Calculated properties

kesterite-type Cu2ZnGeS4, electron carriers by r2SCAN + SOC (remark: The undoped crystal's own electrons and holes change the coefficient by 10 μV/K or more up to 10¹⁸ per cm³ at 900 K, and the second set's often at heavier doping and lower temperature too. Those values hang on the gap, and on giving electrons and holes the same relaxation time. r2SCAN usually makes a gap too narrow. HSE06 gives these bands a gap of 1.91 eV) -> (S²σ/τ)_max at T = 300 K 5.6 ×10¹⁰ W/(m K² s), (S²σ/τ)_max at T = 600 K 17 ×10¹⁰ W/(m K² s), (S²σ/τ)_max at T = 900 K 29 ×10¹⁰ W/(m K² s)
NdPdGe2 (Cmcm) by r2SCAN -> temperature coefficient of resistivity at 300 K 0.35 % per K, 77 K resistivity 6.0 μΩ cm, electrical resistivity ρ at 300 K of a 8 nm wire oriented along the most favourable of the three axes 39 μΩ cm, current-weighted MFP at 300 K 5.9 nm, Drude momentum relaxation time at 300 K 7.6 fs, Wiedemann–Franz electronic thermal conductivity at 300 K 24 W m-1 K-1